When an In atom (bonded to 6 O; to 4 O without the defect; 2.75 Å from the defect) at interstitial H (charge -1; as a hydroxyl; nearest metals In at 2.6 Å, In at 2.6 Å, In at 2.8 Å, In at 2.9 Å and In at 3.0 Å) in amorphous form of In2O3 is calculated with HSE06 on r2SCAN geometries (remark: such values missed their lab check, which had only other elements; a learned potential made the glass; it may ionize in a larger cell; metals trap two of the electrons, and in HSE06 such forms are almost never as stable as charge +1; includes a lasting rearrangement of the glass), the quadrupole coupling C_Q of ¹¹⁵In is -203 MHz.
We ran r2SCAN on a Ga atom (bonded to 4 O; 2.61 Å from the defect) at an O vacancy (charge +2; the missing O was bonded to 1 In and 2 Ga; nearest metals In at 2.1 Å, Ga at 2.6 Å, Ga at 2.6 Å, In at 3.3 Å and Zn at 3.4 Å) in low-density a-InGaZnO4 model with ρ = 5.53 g·cm⁻³ (remark: not checked against measurements; a learned potential made the glass; without the cell's charged background, about 0.2 eV higher per unit of positive charge; with the core hole its sign may differ) and found that its initial-state Ga 1s binding-energy shift (relative to its element's mean in the defect-free film) is -0.23 eV and its initial-state Ga 1s binding-energy shift (relative to the same atom without the defect) is 0.14 eV.
When the reaction Si-O + HF → Si-F + H-O of one molecule with one Si-O bond in amorphous SiO2 network (prior to exposure to the molecule, single site chosen for low TS energy: bond length 1.63 Å, attacked Si bound to 4 O, leaving O bound to 2 Si at 125° to the bond) is calculated with r2SCAN+rVV10 (remark: a learned potential made the glass), the Bader charge of the attacked Si is 3.25 e and the Bader charge of the leaving O is -1.62 e.
When the reaction C5H13O2Si* → C3H7* + C2H6O2Si* at a full inhibitor layer of trimethoxy(propyl)silane (bound by Si(nPr)(OMe)3 → SiC5H13O2* + CH2O* + ½ H2; 2.0 per nm²) on clean (110) facet of Mo (supercell area of 1.54 nm²) is calculated with transition-state theory on optB88-vdW//r2SCAN+rVV10 (remark: r2SCAN+rVV10 missed its lab check on layers' densities and losses; a higher saddle may lie on the way; other bonds change too; the product can fall back, so it assumes a further step that takes 1 s; the products may lie far above their lowest places), the log10 of the net rate per site in s⁻¹, ignoring competing reactions (150 °C) is -5.2, the log10 of the net rate per site in s⁻¹, ignoring competing reactions (250 °C) is -4.2, the log10 of the net rate per site in s⁻¹, ignoring competing reactions (350 °C) is -3.5 and the log10 of the net rate per site in s⁻¹, ignoring competing reactions (450 °C) is -3.0.
We ran r2SCAN on vacancy-assisted Na migration in Al2Cu (I4/mcm, No. 140) (substituting for Al, as a complex with a vacant Al site) and found that its Bader charge of Na (at the transition state) is 0.76 e, its magnetic moment of Na (at the transition state) is 0.0 μB, its relaxation volume (at the transition state) is 2.6 Å³, its shortest Na-Cu distance (at the transition state) is 2.71 Å and its shortest Na-Al distance (at the transition state) is 2.94 Å.
When rock-salt GaN co-doped with 33.3 at.% Mg and 16.7 at.% Ta (cation basis) (no applied stress, one SQS realization with cell contents Ga24Mg16Ta8N48) is calculated with PBEsol (remark: not checked against measurements), the lattice constant a is 4.306 Å.
We ran rev-vdW-DF2 on Si(CH3)2* → SiCH3* + CH3* on Ru(0001) (remark: this method missed its lab check) and found that its activation barrier from the adsorbed reactant is 0.18 eV.
When the gas-phase reaction MoOBr4 → MoBr4 + O is calculated with rev-vdW-DF2//PBE0-D3(BJ) (remark: not checked against measurements), the reaction enthalpy at 298 K is 543.8 kJ/mol.
We ran RPBE on r2SCAN geometries on vacancy-assisted Ag migration in NiSi (Pnma, No. 62) (Si-site species + V_Si pair, cell setting with b < a < c) (remark: not checked against measurements; an upper bound; activation energies built on it missed their lab check) and found that its migration barrier (along [010]) is 1.25 eV, its upper bound on the migration barrier (in all three dimensions) is 1.49 eV and its top of the highest hop in which the guest moves (above the lowest guest-vacancy pair) is 0.26 eV.
We ran r2SCAN with HSE06 band edges on Pb on Hf's site in HfZrO4 (Cmmm) (in the growth that favours it most, with chemical potentials relative to the elements of -1.39 eV for Pb and -9.21 eV for Hf) (remark: the host itself is unstable; the chemical potentials are unsure; not checked against measurements) and found that its formation energy with Fermi level at valence band top (charge 0) is 0.83 eV, its formation energy with Fermi level at valence band top (charge -1) is 3.84 eV, its formation energy with Fermi level at valence band top (charge -2) is 6.44 eV and its formation energy with Fermi level in mid gap is 0.83 eV.
We ran r2SCAN+rVV10 on rescaled rev-vdW-DF2 geometries on the RuAl(100) slab with one Sc atom substituted at the Ru site 1.3 Å below its Al-terminated surface (remark: the same calculation in rev-vdW-DF2 missed its lab check on pure metals) and found that its substitution energy (Sc taken from solid Sc, Ru returned to solid Ru) is 1.17 eV and its segregation energy (from the like site 4.3 Å deep, negative if this site is favored) is 0.87 eV.
When one NH3 molecule in H-free a-SiO_xC_y with 9 at.% C (cell composition Si42C10O64) (at one cell's bottleneck, in a ring of 9 Si, 2 C and 7 O atoms, centred 1.71 Å from the nearest atom of the undisturbed glass, closest contact N to Si 1.90 Å, at the transition state) is calculated with r2SCAN+rVV10 (remark: the glass is a bond-switching model; for the intact gas, which may also react with the glass), the Bader charge of the molecule is 0.04 e, the longest bond length in the molecule is 1.026 Å, the largest displacement of an atom of the glass is 0.75 Å and the strain energy of the glass is 1.73 eV.
We ran harmonic transition-state theory on optB88-vdW//rev-vdW-DF2 on *SiClCH3 → *SiCH3 + *Cl on NbSi2(10-12) (Si-terminated) (remark: the same calculation in rev-vdW-DF2 missed its lab check on barriers; only an estimate, as no saddle converged) and found that its log10 of the forward rate constant in s⁻¹ (200 °C) is 9.8, its log10 of the forward rate constant in s⁻¹ (300 °C) is 10.3, its log10 of the forward rate constant in s⁻¹ (400 °C) is 10.6 and its log10 of the backward rate constant in s⁻¹ (300 °C, per site at unit coverages) is 3.8.
We ran rev-vdW-DF2 on an adlayer of NH2 on Si-terminated Mo3Si(110) (1.35 nm² cell) and found that its work function (0.7 per nm²) is 4.38 eV, its mean Bader charge per adsorbate (0.7 per nm²) is -0.69 e, its work function (3.0 per nm²) is 3.51 eV, its mean Bader charge per adsorbate (3.0 per nm²) is -0.70 e, its work function (4.4 per nm²) is 3.04 eV and its mean Bader charge per adsorbate (4.4 per nm²) is -0.72 e.
When an unsupported (100) nanosheet of 8 cation layers taken from the θ polymorph of Al2O3 (C2/m) (hkl relative to a 11.8 Å × 2.9 Å × 5.6 Å cell, unpassivated) is calculated with PBEsol on r2SCAN+rVV10 geometries (remark: not checked against measurements), the surface energy (mean of both faces) is 0.73 J/m2, the energy relative to the bulk α (corundum, R-3c) phase is 187.7 meV per cation, the energy of the crystal that it was cut from relative to the bulk α (corundum, R-3c) phase is 94.7 meV per cation and the magnitude of the difference between its faces' vacuum levels is 0.00 eV.
We ran RPBE on In-doped Σ3 (112)[1-10] symmetric tilt grain boundary of fcc Cu (0.63 nm² per solute atom) (remark: the same calculation in r2SCAN missed its lab check) and found that its segregation energy from a substitutional site in bulk Cu (negative if bound) (most stable site) is -0.32 eV.
When Ru_W point defect in suspended monolayer 2H-WS2 is calculated with HSE06 (remark: a hybrid suits the metal reservoir poorly; not checked against measurements), the formation energy when neutral (from hcp Ru and bcc W) is 2.75 eV.
When the reaction of MoO2Cl2(g) with 2 Si2Cl6(g) and 5 H2(g) to give MoSi2(s), 2 SiCl3OH(g) and 8 HCl(g) is calculated with r2SCAN+rVV10//rev-vdW-DF2 (remark: this method missed its lab check, putting depositions too far uphill), the electronic reaction energy is 1.34 eV, the reaction free energy with each gas at 1 bar (200 °C) is -0.03 eV, the reaction free energy with each gas at 1 bar (300 °C) is -0.35 eV and the reaction free energy with each gas at 1 bar (400 °C) is -0.67 eV.
We ran HSE06//r2SCAN+rVV10 on a hydroxylated β-Ga2O3(010) slab with terminal and bridging OH densities of 5.8 and 5.8 nm⁻², respectively, plus 4.4 adsorbed HF per nm² (cell area 1.37 nm²) and found that its highest occupied level of the slab's upper half (relative to vacuum) is -7.86 eV and its lowest unoccupied level of the slab's upper half (relative to vacuum) is -3.14 eV.
When an interstitial O2 molecule in amorphous In-Ga-Zn oxide (In:Ga:Zn = 1:3:6) (at a site beside a void where it rests at charge 0 as a triplet O2 molecule, with O bonded to Zn at 2.43 Å, and O bonded to no metal) is calculated with HISS (remark: a learned potential made the glass; not checked against measurements, and a related check on crystals missed; one site in one model), the effective correlation energy U is 0.48 eV.
When interstitial W (W_i) in GaN (at the energy minimum of the migration path) is calculated with r2SCAN (remark: a rival form or path lies close; the supercell may bias an open shell's anisotropy; not checked against measurements), the lowest principal value of the elastic dipole (positive if it expands the crystal) (charge +2, Fermi level at the valence band top) is 21.9 eV, the middle principal value of the elastic dipole (positive if it expands the crystal) (charge +2, Fermi level at the valence band top) is 26.6 eV and the highest principal value of the elastic dipole (positive if it expands the crystal) (charge +2, Fermi level at the valence band top) is 38.1 eV.
When Al(CH3)BrCl* → Al(CH3)Br* + Cl* on Al/Sc-terminated Al3Sc(111) is calculated with rev-vdW-DF2, the Al-Cl distance in the transition state (breaking bond) is 2.85 Å, the magnitude of the transition state's imaginary frequency (rigid slab) is 29 cm-1, the net Bader charge on the adsorbate in the transition state is -1.06 e and the zero-point correction to the forward barrier is -0.01 eV.
We ran transition-state theory on rev-vdW-DF2//r2SCAN+rVV10 on the reaction Mo(CO)6 → Mo(CO)5* + CO* at a full inhibitor layer of 1,3-dimethylimidazol-2-ylidene (bound by IMe → C5H7N2* + ½ H2; 3.4 per nm²) on clean (110) facet of W (surface cell area 1.48 nm², p = 10 Pa) (remark: not checked against measurements; from a constrained structure, not a true saddle; other bonds change too; the top may be a constrained point on the way into the layer; with estimated vibrations) and found that its Arrhenius activation energy of the reaction from the adsorbed state (250 °C) is 0.09 eV, its log10 of the rate constant of the reaction from the adsorbed state in s⁻¹ (250 °C) is 11.2, its log10 of the reverse rate constant in s⁻¹ (250 °C) is -5.6 and its log10 of the reaction probability per collision (250 °C) is -2.0.
We ran PBEsol on LaPd2Al3 (P6/mmm) (r2SCAN structure) and found that its mean Fermi velocity is 6.93 ×10⁵ m/s.
When the Na–Br pair (neutral atoms, isolated) (CM-frame energies, classical scattering off the repulsive wall of the lowest electronic state found) is calculated with scalar-relativistic MP2 (remark: not checked against measurements), the momentum-transfer cross section (at 100 eV) is 3.09 Å², the momentum-transfer cross section (at 300 eV) is 1.78 Å², the momentum-transfer cross section (at 1000 eV) is 0.880 Å² and the momentum-transfer cross section (at 3000 eV) is 0.399 Å².
We ran r2SCAN-D4/SMD//B3LYP-D4 on hydrolysis of the Si–N bond in the silicon nitride cluster model Si(NH2)(OH)2-N(SiH3)2 by water in aqueous solution (extra explicit H2O: 3, medium: pure water, mechanism: associative) (remark: this method missed its lab check; the change with temperature is unreliable; ωB97M-V's Si-N barriers are far below those from measured etch rates) and found that its log10 of the Eyring rate per bond in s⁻¹ (80 °C, in pure water) is 4.7 and its log10 of the Eyring rate per bond in s⁻¹ (160 °C, in pure water) is 4.5.
We ran HSE06 on Te on a lattice site (TeSi) in Si (charge +1, spin 1/2, about Td symmetry, nucleus: Si with 4 Si at 2.36 Å, 5.91 Å from the atom with the most spin, mean of 12 alike) (remark: probably depends on the cell's size; sensitive to the k-mesh; rough, as it's sensitive to the k-mesh; the isotropic part lacks core polarization) and found that its principal ²⁹Si hyperfine value (smallest in size) is -4.47 MHz, its principal ²⁹Si hyperfine value (middle in size) is -4.69 MHz and its principal ²⁹Si hyperfine value (largest in size) is -5.06 MHz.
When ferroelectric orthorhombic (Pca2_1) Hf0.5Zr0.5O2(001) sandwiched between short-circuited Co-terminated CoSi2(001) electrodes (8 cation planes thick, ordered alloy, fluorite-type CoSi2 strained to fit the film, abrupt single-domain model, polarization counted from cubic fluorite, polarized from bottom to top, with one O moved from the film's outermost layer into the electrode at the bottom interface, one per 53 Å², neutral cell, planes counted from the interface that the polarization points away from) is calculated with r2SCAN+rVV10 (remark: not checked against measurements; the electrode is strained by up to 5.1%), the defect-induced band shift relative to the Fermi level in cation plane 1 is -0.13 eV, the defect-induced band shift relative to the Fermi level in cation plane 2 is -0.27 eV, the defect-induced band shift relative to the Fermi level in cation plane 3 is -0.28 eV, the defect-induced band shift relative to the Fermi level in cation plane 4 is -0.20 eV, the defect-induced band shift relative to the Fermi level in cation plane 5 is -0.15 eV and the defect-induced band shift relative to the Fermi level in cation plane 6 is -0.09 eV.
When the gas-phase reaction Re(SiH3)(CO)5 → Re(CO)5 + SiH3 is calculated with ωB97M-V//PBE0-D3(BJ) (remark: not checked against measurements), the bond dissociation enthalpy at 298 K is 296.7 kJ/mol, the Gibbs energy of reaction at 298 K and 1 bar is 247 kJ/mol, the Gibbs energy of reaction at 500 K and 1 bar is 212 kJ/mol and the Gibbs energy of reaction at 700 K and 1 bar is 177 kJ/mol.
When thermal ALD of Ir on Ir(111) from Ir(CH2CHCHCH2)Cp, then O2, then H2 (doses: 10 Pa for 2 s then 100 Pa for 10 s then 100 Pa for 10 s, with 5 s purges) is calculated with a mean-field microkinetic model on RPBE//rev-vdW-DF2 (worse than guessing on published processes) (remark: this model missed its lab check; the model has no sink for the precursor's carbon, so any that stays limits growth; etching; that may be false, as this functional puts deposition too far uphill; etching may be this functional's error), the net Ir growth per cycle (100 °C) is -40 atoms/nm², the net Ir growth per cycle (200 °C) is -1300 atoms/nm², the net Ir growth per cycle (300 °C) is -12000 atoms/nm² and the net Ir growth per cycle (400 °C) is -49000 atoms/nm².
We ran r2SCAN+rVV10 on HfO2 in the tetragonal P42/nmc phase with 6.25% yttrium and 6.25% niobium substitution on the cation sublattice (epitaxially strained to the (001) plane of the polar phase at 0% biaxial strain, in its own lowest-energy orientation, single Hf28Y2Nb2O64 SQS) (remark: this method missed its lab check; the tetragonal cell is distorted, and is tetragonal only on average) and found that its mean static permittivity (at fixed strain) is 46.9, its static permittivity normal to the film (at fixed strain, with its fourfold axis in the film's plane) is 56.9, its lowest principal static permittivity (at fixed strain) is 18.3, its middle principal static permittivity (at fixed strain) is 52.6 and its highest principal static permittivity (at fixed strain) is 69.8.
We ran CCSD(T)//PBE0-D3(BJ) on the gas-phase reaction AlCl2(NH2) → AlCl(NH2) + Cl (remark: not checked against measurements) and found that its bond dissociation enthalpy at 298 K is 492.2 kJ/mol.